Simulation summary

LiNbO3-type LiTaO3, Rh_Li defect / r2SCAN meta-GGA / d_NN(Rh–O) at q = +5: 1.90 Å / Rh off-site displacement, q = +5: 0.26 Å / d_NN(Rh–O) at q = +4: 1.89 Å / Rh off-site displacement, q = +4: 0.26 Å / d_NN(Rh–O) at q = +3: 1.96 Å / Rh off-site displacement, q = +3: 0.26 Å